We ran a mean-field microkinetic model on optB88-vdW//rev-vdW-DF2 (worse than guessing on published processes) on thermal ALD of Mo on Mo(111) using MoOCl4 and O2 (doses: 10 Pa for 2 s then 100 Pa for 10 s, with 5 s purges) (remark: this model missed its lab check; saturation is unsure, as dense layers rebuild the surface; no growth of Mo, with solid MoO2 favoured; that may be false, as this functional puts deposition too far uphill) and found that its net growth per cycle (GPC) of Mo at 100 °C is 0.00 atoms/nm², its net growth per cycle (GPC) of Mo at 200 °C is 0.00 atoms/nm², its net growth per cycle (GPC) of Mo at 300 °C is 0.00 atoms/nm² and its net growth per cycle (GPC) of Mo at 400 °C is 0.00 atoms/nm².